PBEsol gives MnRh₃Ga₂ (#164) a lattice constant a of 4.226 Å and a lattice constant c of 5.188 Å.
r2SCAN gives Hf₂SnGeO₈ (#6) a lattice constant a of 4.702 Å, a lattice constant b of 3.145 Å and a lattice constant c of 9.434 Å.